At the r2SCAN on r2SCAN+rVV10 geometries level, a surface Ru atom (bonded to 9 Ru, and to S of the adsorbate; 1.2 Å below the adsorbate-free surface's top heavy atom; one of 2 alike) beside the adsorbed product of the step H2S → SH* + H* (H2S dissociates at a bond to H) on Ru(0001)-p(2×2)-O (θ = 1/4, hcp sites) (coverage 0.99 × 10¹⁴ cm⁻²) (remark: the product may have lower forms) shows a Bader atomic charge q(Ru) in the electronic ground state of 0.08 e, a final-state Bader charge of Ru, including the core-hole charge of -0.22 e and a full span of initial-state Ru 3d5/2 XPS shifts within the set of like atoms (highest − lowest) of 0.18 eV.